When L12 Pt<sub>3</sub>Nd is calculated with DFT-r2SCAN, the unscreened plasma energy of the conduction electrons is 5.11 eV, the lowest plasmon energy is 13.02 eV, the solar absorptance α<sub>s</sub> (opaque) is 46 %, the daylight transmittance of a 10 nm film is 11 % and the mean ε2 over 800–2500 nm (interband only, no Drude term) is 9.9.

We ran DFT-r2SCAN on tetragonal Al<sub>4</sub>Ba (I4/mmm) and found that its volume-normalized absorption cross section of a small nanosphere in water (400–700 nm) is 9.9 μm²/μm³ and its volume-normalized absorption cross section of a small nanosphere in water (700–1350 nm) is 4.5 μm²/μm³.

When HfGe2O6 (C2/c) is calculated with GW (G0W0 from r2SCAN), the calculated minimum direct band gap is 7.07 eV, the quasiparticle renormalization factor Z at the VBM is 0.78, the quasiparticle renormalization factor Z at the CBM is 0.84, the bandgap calculated with spin–orbit coupling (SOC) is 7.04 eV and the calculated direct band gap with SOC is 7.07 eV.

We ran DFT-HSE06 on Ba2UO2(PO4)2 (C2/m) and found that its calculated band gap is 4.25 eV.

We ran DFT-r2SCAN on monoclinic Zn<sub>4</sub>Si<sub>2</sub>O<sub>9</sub>H<sub>2</sub> (Cm) and found that its electron effective mass along the b axis is 0.44 m_e, its electron effective mass at 17° from the c axis is 0.45 m_e and its m<sub>n</sub>* at 17° to the bc-plane normal is 0.47 m_e.

We ran DFT-r2SCAN on cubic Cr<sub>2</sub>AuS<sub>4</sub> (Fd-3m) and found that its Fermi-level density of states is 0.36 per eV per atom.

When monoclinic PaTbSr<sub>2</sub>S<sub>6</sub> (P2<sub>1</sub>/c) is calculated with r2SCAN+rVV10 shifted to the HSE06 gap, the real part of the refractive index at 589 nm with the electric field 10° off the a axis is 2.50, the refractive index (589 nm, 44° from c) is 2.52 and the refractive index for 589 nm light polarised parallel to the b-axis is 2.53.

When orthorhombic Al<sub>4</sub>RhLa (Cmcm) is calculated with DFT-r2SCAN, the ε<sub>1</sub> at 633 nm is -4.3 and the ε″(633 nm) is 20.

We ran DFT-r2SCAN on tetragonal Ag<sub>2</sub>Sc<sub>2</sub>La (P4/mbm) and found that its Fermi-level density of states is 0.65 per eV per atom.

We ran r2SCAN+rVV10 on rhombohedral Sn<sub>2</sub>NaCsBr<sub>6</sub> (R3) and found that its electric field gradient V<sub>zz</sub> at Cs is 4.18 ×10²¹ V/m², its EFG asymmetry (Cs) is 0.00, its abs(C<sub>Q</sub>) for Cs is 0.347 MHz, its max. NQR freq. (Cs) is 0.074 MHz, its electric field gradient V<sub>zz</sub> at Na is 0.09 ×10²¹ V/m² and its EFG asymmetry (Na) is 0.00.

We ran r2SCAN+rVV10 on triclinic C<sub>28</sub>H<sub>28</sub>Cl<sub>2</sub>Sn<sub>2</sub> (P-1) and found that its chlorine 3p occupation number per atom is 5.5 and its centroid of the occupied Cl 3p PDOS (E<sub>VBM</sub> = 0) is -1.92 eV.

We ran DFT-HSE06 on delafossite CuLaO<sub>2</sub> and found that its calculated minimum direct band gap is 3.93 eV and its bandgap calculated with spin–orbit coupling (SOC) is 3.81 eV.

When NaCoScCl6 (P-31c) is calculated with r2SCAN+U, the abs(C<sub>Q</sub>) for Co is 83.2 MHz, the max. NQR freq. (Co) is 17.8 MHz, the electric field gradient V<sub>zz</sub> at Sc is 0.48 ×10²¹ V/m², the EFG asymmetry (Sc) is 0.00, the abs(C<sub>Q</sub>) for Sc is 2.56 MHz and the max. NQR freq. (Sc) is 0.548 MHz.

When triclinic C<sub>18</sub>H<sub>54</sub>B<sub>2</sub>P<sub>2</sub>Si<sub>4</sub> (P-1) is calculated with r2SCAN+rVV10, the elastic constant C<sub>44</sub> is 7.2 GPa, the elastic constant C<sub>55</sub> is 5.1 GPa, the elastic constant C<sub>66</sub> is 4.3 GPa, the elastic constant C<sub>14</sub> is -0.9 GPa, the elastic constant C<sub>15</sub> is 0.8 GPa and the elastic constant C<sub>16</sub> is -2.4 GPa.

We ran DFT-r2SCAN on monoclinic ZnBiO<sub>2</sub>F (P2<sub>1</sub>/m) and found that its r2SCAN gap without SOC is 3.39 eV.

We ran r2SCAN+U on orthorhombic MnRbCsF<sub>5</sub> (Pmmm) and found that its electric field gradient V<sub>zz</sub> at Cs is 10.4 ×10²¹ V/m², its EFG asymmetry (Cs) is 0.37, its abs(C<sub>Q</sub>) for Cs is 0.861 MHz, its max. NQR freq. (Cs) is 0.182 MHz, its electric field gradient V<sub>zz</sub> at Rb is 5.80 ×10²¹ V/m² and its EFG asymmetry (Rb) is 0.06.